formula	symmetry	system	method	remark	result
Al2Ge2O7	P21/m, No. 11	substitutional Sb impurity at the Ge site (Sb(Ge)) (site 1 of 2), sublattice concentration 1/8	LDA	-	total spin moment ms of the cell 0.927 Bohr magnetons; maximum local spin moment 0.214 Bohr magnetons
zinc silicate phase II	-	substitutional Be impurity at the Si site (Be(Si)), sublattice concentration 1/6	GGA-PBEsol	-	total spin moment ms of the cell 2 Bohr magnetons; maximum local spin moment 0.309 Bohr magnetons
Cr2ZrHf2N5	R-3m, No. 166	neutral N vacancy (V(N)) (next to 6 Cr), 40-atom supercell	HSE06	-	total spin moment ms of the cell 19.44 Bohr magnetons; maximum local spin moment 2.493 Bohr magnetons
Mg2NaRbP2	P4mm, No. 99	neutral Na vacancy (V(Na)), 24-atom supercell	r²SCAN	doubtful	total spin moment ms of the cell 0.940 Bohr magnetons
ThLiNSe	R-3m, No. 166	substitutional Cd impurity at the Li site (Cd(Li)), sublattice concentration 1/8	GGA-PBEsol	doubtful	total spin moment ms of the cell 0.328 Bohr magnetons; maximum local spin moment 0.022 Bohr magnetons
BiLa3O6	R-3, No. 148	substitutional Pr impurity at the La site (Pr(La)), sublattice concentration 1/12	HSE06	-	total spin moment ms of the cell 2 Bohr magnetons; maximum local spin moment 1.892 Bohr magnetons
ZnNi6Ti	P4/mmm, No. 123	substitutional Cu impurity at the Ni site (Cu(Ni)) (site 2 of 2), sublattice concentration 1/24	r²SCAN	doubtful: two programs disagree under PBEsol	total spin moment ms of the cell 4.423 Bohr magnetons
In2AlP2As	P3m1	Cd substituting for In (site 1 of 4), 1 in 16	TASK	doubtful: the moment doesn't fit the electron count, so bands are partly filled on this k-mesh	total spin moment ms of the cell 0.555 Bohr magnetons; maximum local spin moment 0.066 Bohr magnetons